DFT-HSE06 run on Hf2MgN (Cmcm) finished: energy of formation = -0.9 eV per atom
DFT-HSE06 run on orthorhombic Ga3AlAs2Sb2 (Cmm2) finished: calculated smallest direct gap = 0.831 eV